Simulation summary

CsKLiSb (P21/m) by LDA => electron effective mass m* 0.17 mₑ
rhombohedral AgGaS2 (No. 160) by r2SCAN => electron effective mass m* 0.31 mₑ
tetragonal ZrO2 (No. 137), under +0.75% shear between [001] and [110] by WC => electron effective mass m* 0.76 mₑ
hexagonal ScAgO2 (No. 194), fixed LuAgO2 cell by r2SCAN-L => electron effective mass m* 0.59 mₑ
trigonal CdTe (No. 164) by TASK => electron effective mass m* 0.20 mₑ; vs experimental value: CdTe (F-43m): electron mass = 0.11 m_e (density-of-states)
rhombohedral Al6Si5 (No. 167), uniaxial [0001] strain of +2%, laterally clamped by r2SCAN => electron effective mass m* 0.24 mₑ
hexagonal Ba2SrCl6 (No. 189), fixed Ba2SrBr6 cell by r2SCAN+D3(BJ) => electron effective mass m* 0.60 mₑ
monoclinic Hg3HfSe2Br6 (No. 14) by PBEsol (remark: doubtful) => electron effective mass m* 0.40 mₑ